Computed values

When substitutional Ge on the Sn site (GeSn) in a sheet of SnPtO4 (16.7% Ge) is calculated with PBEsol, the IP is 7.33 eV.
We ran mBEEF on a (001)-oriented BaMgS2 surface (Pmmn) (9.4 Å film) and found that its IP is 4.78 eV.
We ran HSE06 on substitutional Zn on the Ni site (ZnNi) (4-fold site) in AuNi5Te8 (I-4m2) (1 in 10) and found that its density of states N(E) averaged over approximately EF ± 0.4 eV is 0.483 states/eV per atom.
When a (100)-oriented Ba2CoB2O6 surface (C2/m) (12.5 Å film) is calculated with r²SCAN (remark: not the ground state), the IP is 3.19 eV.
We ran PBEsol on a (010)-oriented film of Ag2AlF5 (about 14 Å thick (on the ordered crystal's own axes), with H for the outermost F) and found that its conduction band minimum below the vacuum level is 4.77 eV.
We ran HSE06 on substitutional Mn on the Ti site (MnTi) (site 2 of 2) in Ti3CrN4 (Pmmm) (1 in 12) and found that its density of states N(E) averaged over approximately EF ± 0.4 eV is 0.214 states/eV per atom, its degree of spin polarisation around EF is -32.12 %, its total spin moment per cell is 14.28 μ_B and its largest on-site spin moment is 4.064 μ_B.
We ran HISS on a (100)-oriented Ti2RuB2 surface (P4/mbm) (8.7 Å film) and found that its density of states N(E) averaged over approximately EF ± 0.2 eV is 0.419 states/eV per atom.
We ran PET-MAD-S 1.6 (machine-learned potential) on the (11-20) surface of MgPb3SnS5 (R3m) (8.1 Å film) (remark: doubtful: the cells may differ in a second way, such as a distortion that only some of them made, so their differences needn't come from the stated change) and found that its surface energy γ is 0.24 J m⁻².